Calculated properties

hydroxylated (0001) surface of α-Al₂O₃ with a bridging OH density of 15.3 nm⁻², N atom (in C9H17N2Zr; bonded to 2 C and Zr; one of 2 alike) of the adsorbed product of the step O-H* + ZrCp(NMe2)3 → O-Zr(C5H5)(NMe2)2* + HNMe2, adsorbate coverage of 0.73 per nm² by PBEsol ΔSCF on r²SCAN+rVV10 geometries (remark: not checked against measurements; the product may have lower forms) → N 1s core-level shift (CLS) vs. gas-phase CpZr(NMe2)3 N bonded to 2 C and Zr, mean of 3 alike atoms -1.59 eV
a-Si₃N₄ surface at coverages of 4.3 nm⁻² for NH₂ and 4.3 nm⁻² for NH, N atom (in a molecule with no bond to the surface; bonded to 2 C and Si; one of 2 alike) of intact adsorbed SiMe2(NMe2)2, adsorbate coverage of 0.86 per nm² by r²SCAN ΔSCF on r²SCAN+rVV10 geometries (remark: not checked against measurements; one small patch, and a learned potential made the glass; the surface is metastable, as it has a lower form) → N 1s binding energy shift relative to N bonded to 2 C and one Si in gas-phase SiMe2(NMe2)2 -0.61 eV, N 1s core-electron binding-energy shift excluding final-state effects, relative to N coordinated by 2 C and Si in gas-phase SiMe₂(NMe₂)₂ 0.25 eV, relaxation part of the N 1s BE shift with respect to N bonded to 2 C and one Si in gas-phase BDMADMS -0.86 eV